Computed values

formula & case & theory & remark & result \\
\hline
amorphous Ga-Zn oxide (Ga:Zn = 5:1) & Ga atom (neighbours O at 1.82, 1.86 and 1.93 Å; nearest metal Ga at 3.13 Å; 1.81 Å from the defect) with the most spin in its sphere at an O vacancy (charge +1; the missing O was bonded to 3 Ga; nearest metals Ga at 1.8 Å, Ga at 2.0 Å, Ga at 2.3 Å, Ga at 3.2 Å and Ga at 3.7 Å) & LAK on r²SCAN geometries & not checked against measurements; a learned potential made the glass; the isotropic part lacks core polarization; this form is never the stable one in HSE06 & isotropic ⁶⁹Ga hyperfine interaction A$_{iso}$ 2425 MHz; principal ⁶⁹Ga hyperfine coupling constant of smallest magnitude 2350 MHz; intermediate-magnitude ⁶⁹Ga A-tensor principal component 2351 MHz; principal value of A(⁶⁹Ga) with the largest magnitude 2575 MHz \\
amorphous form of InGaZnO$_4$ & Ga atom (neighbours O at 1.86, 1.92, 1.96 and 1.98 Å; nearest metal Zn at 2.71 Å; 1.91 Å from the defect) with the most spin in its sphere at an O vacancy (charge +1; the missing O was bonded to 1 In, 1 Ga and 2 Zn; nearest metals Zn at 1.6 Å, Ga at 1.9 Å, Zn at 2.3 Å, In at 3.0 Å and Ga at 3.2 Å) & HSE06 on r²SCAN geometries & not checked against measurements; a learned potential made the glass; the structure isn't a minimum in HSE06; this method's Ga and In couplings were 30 to 70% too small in two measured radicals; the isotropic part lacks core polarization; this form is never the stable one in HSE06 & isotropic ⁶⁹Ga hyperfine interaction A$_{iso}$ 1195 MHz; principal ⁶⁹Ga hyperfine coupling constant of smallest magnitude 1137 MHz; intermediate-magnitude ⁶⁹Ga A-tensor principal component 1139 MHz; principal value of A(⁶⁹Ga) with the largest magnitude 1310 MHz \\
amorphous Ga-Zn oxide (Ga:Zn = 1:1) & Ga atom (neighbours O at 1.81, 1.84 and 1.85 Å; nearest metal Ga at 3.03 Å; 1.92 Å from the defect) at an O vacancy (charge +1; the missing O was bonded to 2 Ga and 1 Zn; nearest metals Ga at 1.9 Å, Ga at 1.9 Å, Ga at 3.5 Å, Ga at 3.6 Å and Zn at 3.6 Å) & DFT-r2SCAN & not checked against measurements; a learned potential made the glass; the structure isn't a minimum in HSE06; this method's Ga and In couplings were 30 to 70% too small in two measured radicals; the isotropic part lacks core polarization; this form is never the stable one in HSE06 & isotropic ⁶⁹Ga hyperfine interaction A$_{iso}$ 574 MHz; principal ⁶⁹Ga hyperfine coupling constant of smallest magnitude 534 MHz; intermediate-magnitude ⁶⁹Ga A-tensor principal component 540 MHz; principal value of A(⁶⁹Ga) with the largest magnitude 650 MHz \\
amorphous form of Ga$_2$O$_3$ & Ga atom (neighbours O at 1.87, 1.87, 1.89 and 2.02 Å; nearest metal Ga at 2.77 Å; 1.95 Å from the defect) at an O vacancy holding one H (charge 0; as H on metal; the missing O was bonded to 4 Ga; nearest metals Ga at 1.6 Å, Ga at 2.0 Å, Ga at 2.2 Å, Ga at 2.2 Å and Ga at 3.3 Å) & LAK on r²SCAN geometries & not checked against measurements; a learned potential made the glass; it may ionize in a larger cell; the isotropic part lacks core polarization; this form is never the stable one in HSE06 & isotropic ⁶⁹Ga hyperfine interaction A$_{iso}$ 859 MHz; principal ⁶⁹Ga hyperfine coupling constant of smallest magnitude 821 MHz; intermediate-magnitude ⁶⁹Ga A-tensor principal component 822 MHz; principal value of A(⁶⁹Ga) with the largest magnitude 933 MHz \\
amorphous In-Ga oxide (In:Ga = 1:5) & Ga atom (neighbours O at 1.88, 1.90 and 1.92 Å; nearest metal Ga at 3.08 Å; 1.9 Å from the defect) with the most spin in its sphere at an O vacancy holding one H (charge 0; as H on metal; the missing O was bonded to 1 In and 3 Ga; nearest metals Ga at 1.9 Å, Ga at 2.1 Å, In at 2.3 Å, Ga at 2.3 Å and In at 3.5 Å) & HSE06 on r²SCAN geometries & not checked against measurements; a learned potential made the glass; it may ionize in a larger cell; this method's Ga and In couplings were 30 to 70% too small in two measured radicals; the isotropic part lacks core polarization; this form is never the stable one in HSE06 & isotropic ⁶⁹Ga hyperfine interaction A$_{iso}$ 3326 MHz; principal ⁶⁹Ga hyperfine coupling constant of smallest magnitude 3261 MHz; intermediate-magnitude ⁶⁹Ga A-tensor principal component 3263 MHz; principal value of A(⁶⁹Ga) with the largest magnitude 3453 MHz \\
amorphous gallium zinc oxide with an atomic Ga:Zn ratio of 2:1 & Ga atom (neighbours O at 1.82, 1.83, 1.83 and 1.85 Å; nearest metal Zn at 3.03 Å; 4.66 Å from the defect) at an O vacancy holding one H (charge 0; as H on metal; the missing O was bonded to 3 Ga; nearest metals Ga at 1.7 Å, Ga at 1.7 Å, Ga at 2.0 Å, Ga at 3.3 Å and Zn at 3.4 Å) & DFT-r2SCAN & not checked against measurements; a learned potential made the glass; this method's Ga and In couplings were 30 to 70% too small in two measured radicals; the isotropic part lacks core polarization; this form is never the stable one in HSE06 & isotropic ⁶⁹Ga hyperfine interaction A$_{iso}$ 44.5 MHz; principal ⁶⁹Ga hyperfine coupling constant of smallest magnitude 42.5 MHz; intermediate-magnitude ⁶⁹Ga A-tensor principal component 42.9 MHz; principal value of A(⁶⁹Ga) with the largest magnitude 48.0 MHz \\
amorphous In-Ga-Zn-O (In:Ga:Zn = 1:3:6) & metal with the most spin at an O vacancy (charge +1) & DFT-r2SCAN & not checked against measurements; a learned potential made the glass; this method's Ga and In couplings were 30 to 70% too small in two measured radicals; the isotropic part lacks core polarization; such forms are almost never the stable ones; some sites may ionize in a larger cell & isotropic ⁶⁹Ga hyperfine coupling (mean over 24 sites where that is Ga) 1669 MHz; isotropic ⁶⁹Ga hyperfine coupling (lowest of 24 sites where that is Ga) 578 MHz; isotropic ⁶⁹Ga hyperfine coupling (highest of 24 sites where that is Ga) 3283 MHz; scatter (1σ) of the isotropic ⁶⁹Ga hyperfine coupling (over 24 sites where that is Ga) 794 MHz \\
amorphous In-Ga-Zn oxide (In:Ga:Zn = 1:3:2) & Ga atom (neighbours O at 1.80, 1.90 and 1.92 Å; nearest metal In at 3.03 Å; 2.33 Å from the defect) with the most spin in its sphere at an O vacancy holding one H (charge 0; as H on metal; the missing O was bonded to 1 In and 3 Ga; nearest metals Ga at 1.7 Å, In at 2.2 Å, Ga at 2.3 Å, Ga at 2.4 Å and Ga at 3.0 Å) & DFT-r2SCAN & not checked against measurements; a learned potential made the glass; this method's Ga and In couplings were 30 to 70% too small in two measured radicals; the isotropic part lacks core polarization; this form is never the stable one in HSE06 & isotropic ⁶⁹Ga hyperfine interaction A$_{iso}$ 1555 MHz; principal ⁶⁹Ga hyperfine coupling constant of smallest magnitude 1490 MHz; intermediate-magnitude ⁶⁹Ga A-tensor principal component 1491 MHz; principal value of A(⁶⁹Ga) with the largest magnitude 1682 MHz \\